Simulation summary

[SevenNet-0 (machine-learned potential)] rhombohedral ScAlO3 (11-20) surface [R3c], d_slab = 5.1 Å: surface energy = 1.31 J/m2
[PBEsol] monoclinic GeCSi6 [Cm] (remark: doubtful: the cell and its end members may not have kept one structure): ΔH_mix relative to GeSi3 (C2/m) and CSi3 (C2/m) = -133.5 meV per atom
[r²SCAN] cubic FeRu3 [Pm-3m] (remark: doubtful: it includes the strain energy of another functional's geometry): enthalpy of mixing ΔH_mix with respect to pure Fm-3m ruthenium and Fm-3m iron = -161.6 meV per atom
[PBEsol] vacancy-ordered double perovskite Rb2PdCl6 (111) surface, d_slab = 17.1 Å: EA = 5.39 eV
[PBEsol] bcc Ba: bulk modulus B_0 = 9 GPa [observed: bulk modulus 9.575 GPa (bcc, adiabatic)]
[SevenNet-l3i5 (machine-learned potential)] orthorhombic MnVO4 [Cmmm]: volume per atom = 10.0 Å3/atom
[WC] tetragonal LiBi (110) surface [P4/mmm], d_slab = 11.8 Å: calculated band-gap energy = 0.00 eV [observed: bulk LiBi (α, L1_0, P4/mmm): band gap 0 eV (a metal, no gap)]
[r²SCAN] rhombohedral Sc2In2GaN5 [R3m], S(N) (next to 3 In and 3 Sc), substituted fraction x = 1/20: substitutional energy = 1.85 eV
[PBEsol] orthorhombic Al3GaPSb3 [Amm2]: calculated band-gap energy = 0.00 eV
[SCAN] monoclinic GeSi7 [Pm], neutral V(Si) (site 5 of 7), 32 atoms/cell (remark: doubtful: the moment doesn't fit the electron count, so bands are partly filled on this k-mesh): total magnetic moment per cell = 0.815 μ_B, largest local spin magnetic moment μ_spin = 0.073 μ_B
[MACE-MPA-0 (machine-learned potential)] triclinic Hf2SnSiO8 [P-1]: volume per atom = 10.5 Å3/atom
[r²SCAN] WSSe [R3m], sheet, 2 layers (remark: doubtful): ionization potential = 5.81 eV
[HSE06@PBE] rhombohedral Al2CS (11-20) surface [R3m], d_slab = 8.7 Å: calculated band-gap energy = 1.40 eV
[PBE] rhombohedral Co2Ni3Cu2 (11-20) surface [R3m], d_slab = 6.2 Å: ⟨d_NN⟩ = 2.404 Å, film thickness (nucleus to nucleus) = 5.034 Å, minimum interatomic distance = 2.320 Å
[r²SCAN] monoclinic NaFeO2 [C2/m]: calculated width of the largest electronic gap close to E_F = 0.869 eV, calculated occupied-unoccupied gap = 0.869 eV
[LDA] orthorhombic AuCuSn2 (001) surface [Pnnm], d_slab = 6.4 Å (remark: doubtful: it includes the strain energy of another functional's geometry): surface energy = 1.20 J/m2
[LAK] monoclinic BeHgZnTe3 (010) surface [Cm], d_slab = 8.5 Å (remark: doubtful: it includes the strain energy of another functional's geometry): surface energy = 0.23 J/m2
[PET-MAD-S 1.6 (machine-learned potential)] orthorhombic Zn5S4Se [Imm2]: ΔH_f = -0.99 eV atom⁻¹
[r²SCAN] ZrOs [Pm-3m], (110) surface, 7.0 Å film: surface energy = 2.64 J/m2
[PBEsol] ZrO2 [P42/nmc], (100) surface, 5.4 Å film: ⟨d_NN⟩ = 2.060 Å, film thickness (nucleus to nucleus) = 3.812 Å, minimum interatomic distance = 2.037 Å
[vdW-DF-cx] monoclinic Pd2Ni2GeSi3 [Pm], neutral V(Si) (site 3 of 3), 32-atom cell, chemical potentials of the pure elements (remark: doubtful: it includes the strain energy of another functional's geometry): E_f = 1.56 eV
[PBE] ε-Fe (10-10) surface, d_slab = 4.3 Å (remark: doubtful): surface energy = 3.07 J/m2 [observed: Fe (δ, Im-3m): mean surface energy 2.22 J/m² (high temperature, printed temperature unit doubtful)]
[PET-OMat-S+D3(BJ) (machine-learned potential)] cubic BAs [F-43m], (110) surface, 20.4 Å film: surface energy = 1.91 J/m2
[MEAM (force field)] rhombohedral PtCu4 [R-3m]: C44 = 43.00 GPa
[r²SCAN] orthorhombic Ti4VCN4 (001) surface [Immm], d_slab = 7.4 Å (remark: doubtful: it includes the strain energy of another functional's geometry): surface energy = 3.11 J/m2
[PET-OMat-S (machine-learned potential)] monoclinic Ti2WN3 [C2/m]: volume per atom = 9.8 Å3/atom
[PBE] GaAl, (10-10) film, about 8 Å thick ({211} on the underlying cubic axes), with Sn for the outermost Al: average DOS within approximately ±0.2 eV of the Fermi level = 0.385 states/eV per atom
[AM05] GeSi5 [P3m1], (11-20) surface, 7.8 Å film, hydrogen-capped: ionization potential = 4.62 eV
[r2SCAN+D4] hexagonal Al2SeS [P63mc], two-dimensional (2D) nanosheet, thickness of 3 layers: ionization potential = 5.96 eV
[PBE] In4AlGaAs6 [Cm], (010) surface, 18.9 Å film: ionization potential = 4.74 eV
[MACE-MPA-0+D3(BJ) (machine-learned potential)] elpasolite Cs2LiYCl6 [Fm-3m], Tl(Cs), substituted fraction x = 1/8: substitutional energy = 2.35 eV
[HSE06] chalcopyrite CuGaSe2 [I-42d]: calculated band-gap energy = 1.35 eV [observed: band gap 1.7 eV (chalcopyrite)]